{"compound": "(001)-oriented α-tin surface", "space_group": "Fd-3m", "system": "H-terminated 13.1 Å slab", "method": "PBE+D3(BJ)", "ionization potential [eV]": 4.52}